Calculated properties

Crystal	Case	Theory	Remark	Activation energy for permeation, from the gas phase to the top of the easiest path through the glass [eV]	Diffusion barrier (highest point on the lowest-barrier path through the glass, relative to the lowest-energy site) [eV]
densified SiO2 glass	one HF molecule, at one cell's bottleneck, in a ring of 6 Si and 6 O atoms, centred 1.8 Å from the nearest atom of the undisturbed glass, closest contact H to O 1.38 Å	PBE0-D3(BJ) on r2SCAN+rVV10 geometries	not checked against measurements; the glass is a bond-switching model	1.16	1.45